Calculated properties

DFT-HSE06 run on SrCaPBr (110) surface in P4/mmm, tetragonal, 9.2 Å thick finished: electron affinity = 2.4 eV
DFT-PBE run on fcc Ir in Fm-3m, (111) surface, 8.9 Å film finished: surface energy = 2.2 J/m²
WC run on Pb₂TeS (112̄0) surface in R3̄m, rhombohedral, 8.9 Å thick finished: electron affinity = 3.6 eV
PET-OMAD-S (machine-learned potential) run on Pd12ZrGe2Si3 in P-6 finished: elastic constant C44 = 73.75 GPa, highest zone-centre vibration of the computed cell = 380.1 cm⁻¹, Poisson's ratio (Hill average) = 0.412, longitudinal speed of sound in a polycrystal = 4.508 km/s, transverse speed of sound in a polycrystal = 1.744 km/s, elastic Debye temperature = 241.2 K
DFT-PBEsol run on YSi₂TaO₈ in I4̄, tetragonal finished: formation energy = -3.0 eV per atom
PBE+D3(BJ) run on GeAsSe in Pnna, orthorhombic, atomically thin sheet, 3-layer stack finished: calculated smallest direct gap = 1.638 eV
DFT (LDA) run on Sr₂CuO₂I₂ in I4/mmm, tetragonal finished: density of states within about 0.2 eV of the Fermi level = 0.173 states/eV per atom
DFT-PBEsol run on In3AsSb2 in P3m1, neutral Sb-on-In antisite (next to 4 Sb), 24-atom cell, from the pure elements finished: formation energy = 1.4 eV
DFT-PBE run on AgFeGa4Se8 in C2, neutral Se vacancy (site 2 of 4), 28-atom cell finished: mean outward shift of the defect site's first shell of neighbours = 0.692 Å, largest shift of a host atom = 0.710 Å
DFT-PBE run on w-boron nitride finished: lattice constant a = 2.554 Å, lattice constant c = 4.222 Å, density = 3.457 g/cm³, mean distance to the nearest neighbour = 1.567 Å, shortest distance between two atoms = 1.567 Å; vs measured: a = 2.55, c = 4.213 Å (w-BN, 298 K, X-ray structural analysis), density = 3.48 g/cm³ (wurtzite, 300 K)
DFT (LDA) run on ZrTiSi₂ in Pmn2₁, orthorhombic, Ta_Ti, 25% Ta doping finished: density of states within about 0.4 eV of the Fermi level = 0.403 states/eV per atom
SevenNet-0 (machine-learned potential) run on thortveitite-type indium digermanate (110) surface, 5.3 Å thick finished: surface energy = 0.8 J/m²
PW91 run on Ga₂PAs in Cm, monoclinic, Cuᵢ×, 36-atom supercell under -0.75% (112̄0) biaxial strain ({110} of the parent cubic lattice), pure-element chemical potentials (remark: doubtful: it includes the strain energy of another functional's geometry) finished: formation energy = 2.2 eV
PBE+D3(BJ) run on MgSnAs₂, (112̄0)-oriented film, ~9 Å thick, indexed on the ordered crystal's axes finished: electron affinity = 4.5 eV
DFT (LDA) run on wurtzite tin monocarbide (112̄0) surface, d_slab = 7.1 Å, hydrogen termination finished: ionization energy = 4.9 eV
HSE06@PBE run on Cd₂SeTe (112̄0) surface in R3m, rhombohedral, 6.7 Å thick finished: calculated band gap = 2.1 eV